Computed values

YCo$_2$P$_2$ (Fmmm) was studied in r²SCAN+rVV10, where its net spin moment equals 0.32 μB per atom.
MgHg$_2$Se$_2$Te (Cmc2$_1$) was studied in HSE, where its computed E$_g$ equals 0.43 eV.
Rb$_5$AgC$_2$O$_6$F$_2$ (Pm) was studied in HSE, where its ΔH$_f$ equals -1.79 eV per atom.
Li$_2$YAlSeS$_3$ (Pm) was studied in PET-OMat-S+D3(BJ) (machine-learned potential), where its ΔH$_f$ equals -1.57 eV per atom.
Fe$_2$InPb (Imm2) was studied in r²SCAN, where its mass density equals 9.280 g/cc, its average nearest-neighbor distance equals 2.704 Å, its a-axis length equals 5.381 Å, its cell parameter along the b axis equals 9.276 Å, its c-axis length equals 9.329 Å and its average bond length from In to its 6 closest atoms equals 2.787 Å.
Within GGA-PBEsol, LiZrNO (P-6m2) is found to have a bulk modulus K of 168 GPa.
Within HSE, Y$_2$AgSn (P4/mmm) is found to have a Debye temperature derived from elastic moduli of 244.7 K.
Within GGA-PBEsol, Sc$_2$AsSe (P4/mmm) is found to have a C13 of 26.78 GPa, a C33 of 229.3 GPa, a C44 of 41.78 GPa, a Poisson's ratio (Hill) of 0.240, a polycrystalline longitudinal sound velocity of 5.778 km/s and a transverse acoustic velocity v$_T$ in polycrystalline form of 3.378 km/s.
MnPdNi$_2$ (C2/m) was studied in AM05, where its net spin moment equals 1.24 μB per atom.
ordered Al$_{0.5}$In$_{0.5}$GaS$_2$Se (P1) was studied in SevenNet-0+D3(BJ) (machine-learned potential), where its Voigt–Reuss–Hill shear modulus equals 16.90 GPa, its VRH-averaged elastic modulus E equals 43.48 GPa, its highest Gamma-point phonon wavenumber of the calculated cell equals 386.7 cm-1, its energy of mixing ΔE$_{mix}$ (reference states: InGaS$_2$Se and AlGaS$_2$Se, both in space group Cm) equals 2.047 meV per atom, its Poisson's ratio (Hill) equals 0.286 and its polycrystalline longitudinal sound velocity equals 3.708 km/s.
Within GGA-PBEsol, NaLaLiInCl6 (R3) is found to have a bulk modulus K of 20 GPa.
Within HISS, ordered Hg$_{0.8}$Mg$_{0.2}$S (R-3m) is found to have an atomic volume of 20.1 Å³ per atom.
Within rigid-ion Morse (force field), ZrSi$_2$O$_6$ (P-31m) is found to have a bulk modulus K of 283 GPa.
SbAs$_2$P$_9$ (P1) was studied in optB88-vdW, where its electronic density of states near the Fermi level (within about 0.4 eV) equals 0.186 states/eV per atom and its energy of mixing ΔE$_{mix}$ (reference states: AsP$_3$ and SbP$_3$, both in space group Pm) equals 5.862 meV per atom.
Within r²SCAN, HfSiCSn (R3m) (on the lattice of GeSiCSn) is found to have an average nearest-neighbor distance of 2.080 Å and an average nearest-neighbor distance at the 4-coordinate Hf site of 2.523 Å.
MgZnSSe (P-4m2) (+3% biaxial strain in the (001) plane, other dimensions held) was studied in PET-OMAD-S (machine-learned potential), where its strain energy per atom equals 14.96 meV per atom and its average of the two in-plane principal stresses (tension taken as positive) equals 3.347 GPa.